Simulation summary

Calculations on C2H4(a) → CH2CH(a) + H(a) on the Mo(111) facet with optB88-vdW//rev-vdW-DF2 (remark: the same calculation in rev-vdW-DF2 missed its lab check) yield an E_TS − E_IS, with the adsorbed reactant as initial state of 0.74 eV and an E_a,app (from the gas-phase reactant) of -0.75 eV. Calculations on the reaction Ru(CH3CH)Cp(CO)2* → RuCp(CO)2* + CH3CH* on Ru(10-15) with rev-vdW-DF2 (remark: this method missed its lab check) yield an E_TS − E_IS, with the adsorbed reactant as initial state of 0.01 eV.